{"formula": "TiO2 in the rutile structure with Al on 2 of the Ti sites and 1 O site left vacant in 8 formula units", "case": "most energetically favorable configuration examined, (101) film with 0% biaxial misfit strain, symmetry Cm", "xc": "GGA-PBEsol", "remark": "not checked against measurements", "calculated energy gap [eV]": 2.17}
{"formula": "zinc blende Al0.67Sc0.33N with Lu on 2.08% of the cation sites", "case": "stress-free, one quasi-random Al31Sc16LuN48 cell", "xc": "HSE06 on r2SCAN+rVV10 geometries", "remark": "this method missed its lab check", "calculated energy gap (counting any defect levels) [eV]": 3.97}
{"formula": "Si-doped polar orthorhombic (Pca2_1) ZrO2 with Si on 6.25% of the cation sites and uncompensated vacancies on 1.56% of the O sites", "case": "σ = 0, Zr30Si2O63 SQS (one configuration), lowest path found for P reversal of 32 f.u., no constraint on the path", "xc": "HSE06 on r2SCAN+rVV10 geometries", "remark": "the saddle is unconfirmed", "calculated energy gap (at the transition state) [eV]": 2.07}
{"formula": "rutile TiO2 with 2 Zr for Ti in 8 formula units", "case": "one quasi-random cell, stress-free, space group P1", "xc": "HSE06 on r2SCAN+rVV10 geometries", "remark": "not checked against measurements", "calculated energy gap [eV]": 3.72}
{"formula": "polar orthorhombic ZrO2 whose cation sites are 12.5% Y and 6.25% Ti, with 3.12% of the O sites vacant to compensate", "case": "fully relaxed, single Zr26Y4Ti2O62 SQS", "xc": "GGA-PBEsol", "remark": "not checked against measurements; the polar phase is strongly distorted", "calculated energy gap (counting any defect levels) [eV]": 3.01}
{"formula": "monoclinic (P21/c) Hf0.5Zr0.5O2 with Gd on 12.5% of the cation sites and compensating vacancies on 3.12% of the O sites", "case": "clamped to the polar phase's (001) plane at -2% biaxial strain, in its own lowest orientation, one quasi-random Hf14Zr14Gd4O62 cell", "xc": "HSE06 on r2SCAN+rVV10 geometries", "remark": "not checked against measurements; 4f levels left out", "calculated energy gap (counting any defect levels) [eV]": 5.26}
{"formula": "rock salt-type ZnO:Na,Sc (4.17% Na, 4.17% Sc, relative to all cations)", "case": "fully relaxed, single Zn44Na2Sc2O48 SQS", "xc": "HSE06 on r2SCAN+rVV10 geometries", "remark": "this method missed its lab check", "calculated energy gap (counting any defect levels) [eV]": 2.93}
{"formula": "Sr-doped polar orthorhombic ZrO2 (Pca2₁) with Sr on 6.25% of cation sites and charge-compensating vacancies on 3.12% of O sites", "case": "(001) film, in-plane biaxial strain -2%, a single quasi-random Zr30Sr2O62 configuration", "xc": "HSE06 on r2SCAN+rVV10 geometries", "remark": "not checked against measurements", "calculated energy gap (counting any defect levels) [eV]": 5.12}
{"formula": "HfO2:Mn (6.25 cat%) in the monoclinic P21/c phase with compensating V_O on 3.12% of sites", "case": "fully relaxed, single Hf30Mn2O62 SQS", "xc": "GGA-PBEsol", "remark": "not checked against measurements", "calculated energy gap (counting any defect levels) [eV]": 1.11}
{"formula": "Be-doped polar orthorhombic HfO2 (Pca2₁) with Be on 3.12% of cation sites and charge-compensating vacancies on 1.56% of O sites", "case": "(111) film, in-plane biaxial strain 0%, a single quasi-random Hf31BeO63 configuration", "xc": "r2SCAN+rVV10", "remark": "not checked against measurements", "calculated energy gap (counting any defect levels) [eV]": 4.21}
{"formula": "180° ferroelectric domain wall parallel to (010) in the polar orthorhombic (Pca2_1) phase of HfO2", "case": "with the tetragonal pattern reversed and the polar layers shifted by half a cell, at -2% biaxial strain across the polar axis", "xc": "HSE06 on r2SCAN+rVV10 geometries", "remark": "not checked against measurements", "calculated energy gap (of a single domain, on the supercell's k-mesh) [eV]": 6.11, "calculated energy gap (with the walls, on the supercell's k-mesh) [eV]": 5.25, "VBM position relative to the single-domain VBM [eV]": 0.56, "ΔEc relative to a single domain [eV]": -0.29}
{"formula": "tetragonal (P42/nmc) phase of ZrO2 doped with Y on 6.25% of cation sites, with 1.56% of the O sites vacant for charge compensation", "case": "epitaxial constraint: polar phase (111), biaxial strain +3%, orientation of lowest energy for this phase, 1 SQS, Zr30Y2O63", "xc": "HSE06 on r2SCAN+rVV10 geometries", "remark": "not checked against measurements; the tetragonal cell is distorted, and is tetragonal only on average", "calculated energy gap (counting any defect levels) [eV]": 5.55}
{"formula": "ZrO2:Mn (3.12 cat%) in the monoclinic P21/c phase with compensating V_O on 1.56% of sites", "case": "fully relaxed, single Zr31MnO63 SQS", "xc": "GGA-PBEsol", "remark": "not checked against measurements", "calculated energy gap (counting any defect levels) [eV]": 1.17}
{"formula": "polar orthorhombic (Pca21) ZrO2 with Ti on 12.5% of the cation sites", "case": "fully relaxed, single Zr28Ti4O64 SQS", "xc": "HSE06 on r2SCAN+rVV10 geometries", "remark": "not checked against measurements", "calculated energy gap (counting any defect levels) [eV]": 4.60}
{"formula": "1L MoSSe (S-Mo-Se, S side down) on 1L WSe2 in the AbA CbC configuration", "case": "site letters run upward, cations lowercase and anions uppercase, layers constrained to equal in-plane lattice constants", "xc": "HSE06 on r2SCAN+rVV10 geometries", "remark": "not checked against measurements", "calculated energy gap [eV]": 0.94}
{"formula": "α-PbO2-type TiO2 supercell of 16 formula units with 1 Ti replaced by Al and another 1 by Ta", "case": "lowest in energy of the arrangements tried, cell shape and volume relaxed, space group P1", "xc": "HSE06 on r2SCAN+rVV10 geometries", "remark": "not checked against measurements; the α-PbO2-type cell's phonons weren't tested", "calculated energy gap [eV]": 4.24}
{"formula": "polar orthorhombic (Pca21) HfO2 with Sr on 3.12% of the cation sites and compensating vacancies on 1.56% of the O sites", "case": "(001) film at 0% biaxial strain, one quasi-random Hf31SrO63 cell, uniform polarization reversal through the tetragonal structure", "xc": "HSE06 on r2SCAN+rVV10 geometries", "remark": "the tetragonal structure is distorted", "calculated energy gap (at the transition state) [eV]": 5.76}
{"formula": "tetragonal (P42/nmc) Hf0.5Zr0.5O2 with Ti on 6.25% of the cation sites", "case": "clamped to the polar phase's (001) plane at +1% biaxial strain, in its own lowest orientation, one quasi-random Hf15Zr15Ti2O64 cell", "xc": "HSE06 on r2SCAN+rVV10 geometries", "remark": "not checked against measurements; the tetragonal cell is distorted, and is tetragonal only on average", "calculated energy gap (counting any defect levels) [eV]": 5.21}
{"formula": "wurtzite Al0.67Sc0.33N alloyed with B at 16.7% of the cation sites", "case": "(0001) film, in-plane biaxial strain +3%, a single quasi-random Al24Sc16B8N48 configuration", "xc": "DFT-LDA", "remark": "the same calculation in HSE06 missed its lab check", "calculated energy gap (counting any defect levels) [eV]": 1.83}
{"formula": "wurtzite Al0.67Sc0.33N alloyed with Y at 8.33% of the cation sites", "case": "(0001) layer, 0% biaxial strain, one quasi-random Al28Sc16Y4N48 structure, lowest polarization-inversion path found with no constraint on the path, 48 formula units", "xc": "HSE06 on r2SCAN+rVV10 geometries", "calculated energy gap (at the transition state) [eV]": 3.67}
{"formula": "Mg-doped polar orthorhombic ZrO2 (Pca2₁) with Mg on 3.12% of cation sites and charge-compensating vacancies on 1.56% of O sites", "case": "(111) layer, 0% biaxial strain, one quasi-random Zr31MgO63 structure, lowest polarization-inversion path found with no constraint on the path, 32 formula units", "xc": "HSE06 on r2SCAN+rVV10 geometries", "calculated energy gap (at the transition state) [eV]": 5.52}
{"formula": "antipolar orthorhombic (Pbca) ZrO2 with La on 6.25% of the cation sites and compensating vacancies on 1.56% of the O sites, with the dopants filling adjacent cation planes in turn, normal to the polar phase's b axis", "case": "Zr30La2O63 supercell, zero stress", "xc": "HSE06 on r2SCAN+rVV10 geometries", "remark": "not checked against measurements", "calculated energy gap (counting any defect levels) [eV]": 5.15}
{"formula": "ZrO2:La (12.5 cat%) in the monoclinic P21/c phase with compensating V_O on 3.12% of sites", "case": "epitaxial constraint: polar phase (001), biaxial strain 0%, orientation of lowest energy for this phase, 1 SQS, Zr28La4O62", "xc": "GGA-PBEsol", "remark": "not checked against measurements", "calculated energy gap (counting any defect levels) [eV]": 3.57}
{"formula": "Ti-doped zinc-blende Zn0.67Mg0.33O (2.08% of cation sites) with 2.08% compensating cation vacancies", "case": "fully relaxed, single Zn30Mg16TiO48 SQS", "xc": "DFT-LDA", "remark": "the same calculation in HSE06 missed its lab check", "calculated energy gap (counting any defect levels) [eV]": 1.25}
{"formula": "180° domain wall parallel to (11-20) in ZnS (wurtzite, P6_3mc)", "case": "armchair 180° wall, a-lattice strained biaxially by +2%, ⊥ Ps", "xc": "r2SCAN+rVV10", "remark": "not checked against measurements; small changes of the gap are unreliable", "calculated energy gap (of a single domain, on the supercell's k-mesh) [eV]": 2.67, "calculated energy gap (with the walls, on the supercell's k-mesh) [eV]": 2.65, "VBM position relative to the single-domain VBM [eV]": 0.03, "ΔEc relative to a single domain [eV]": 0.02}
{"formula": "Hf0.5Zr0.5O2:Ba (3.12 cat%) in the monoclinic P21/c phase with compensating V_O on 1.56% of sites", "case": "epitaxial constraint: polar phase (001), biaxial strain -3%, orientation of lowest energy for this phase, 1 SQS, Zr16Hf15BaO63", "xc": "DFT-LDA", "remark": "not checked against measurements", "calculated energy gap (counting any defect levels) [eV]": 3.66}
{"formula": "Ca-substituted perovskite BaTiO3 (5 Ca on Ba sites per 8 formula units)", "case": "one quasi-random cell, stress-free, space group Pmm2", "xc": "DD-PBE0 on r2SCAN+rVV10 geometries", "remark": "not checked against measurements", "calculated energy gap [eV]": 3.55}
{"formula": "AbA/CaC/AcA/CbC/BcB-stacked 5-layer WS2", "case": "atomic planes listed from the bottom, A/B/C for anions and a/b/c for cations", "xc": "HSE06 on r2SCAN+rVV10 geometries", "remark": "not checked against measurements", "calculated energy gap [eV]": 1.70}
{"formula": "a parallel bilayer of Bi2Se3 on InSe in AbbA BcAbC stacking", "case": "sites lettered from the bottom, anions in capitals, strained to a common lattice", "xc": "HSE06 on r2SCAN+rVV10 geometries", "remark": "not checked against measurements", "calculated energy gap [eV]": 1.29}
{"formula": "layered hexagonal (held flat) AlN with Zn on 8.33% of the cation sites and O on 8.33% of the anion sites", "case": "stress-free, one quasi-random Al44Zn4N44O4 cell", "xc": "HSE06 on r2SCAN+rVV10 geometries", "remark": "this method missed its lab check", "calculated energy gap (counting any defect levels) [eV]": 4.34}
{"formula": "monolayer H-WTe2 on a polar monolayer of α-In2Se3", "case": "2×2 on √3×√3 cells, rotated by 30°, the polar layer strained to fit, the polar layer's dipole towards H-WTe2, which lies on its fourfold side", "xc": "HSE06 on r2SCAN+rVV10 geometries", "remark": "not checked against measurements", "calculated energy gap [eV]": 1.00}
{"formula": "wurtzite Ga0.75Sc0.25N alloyed with La at 4.17% of the cation sites", "case": "σ = 0, Ga34Sc12La2N48 SQS (one configuration), lowest path found for P reversal of 48 f.u., no constraint on the path", "xc": "HSE06 on r2SCAN+rVV10 geometries", "calculated energy gap (at the transition state) [eV]": 3.18}